(2×1) Si0.5Ge0.5(100) with one fluorine atom chemisorbed on each atom of the surface dimers, etch step (*Si)GeF3 + HF(g) → *SiH + GeF4(g) (HF breaking the last Ge-Si back bond; once the site has reacted with 2 F2), at the Ge that starts bonded to F at 1.70, F at 1.76, F at 1.76, F at 2.27 and Si at 2.37 Å, whose 2.37 Å bond breaks, 1.22 nm² cell / rev-vdW-DF2//r²SCAN+rVV10 (remark: not checked against measurements; may include the relief of strain in an etched pit; one random arrangement of the alloy; other bonds change too) / reaction energy from separated reactants to separated products: 0.22 eV / reaction energy before product desorption (relative to isolated reactants): -0.19 eV / E_des of the gaseous product: 0.41 eV
ordered Ga0.125Al0.875N (Cm), iridium incorporated on the aluminum sublattice (IrAl), ordered alloy, Wyckoff position 4b, coordinated by 4 N at an average distance of 1.89 Å / r2SCAN meta-GGA (remark: this charge state isn't settled) / distance between Ir and its nearest neighbor N in the -2 charge state: 2.00 Å / Ir off-site displacement, q = -2: 0.49 Å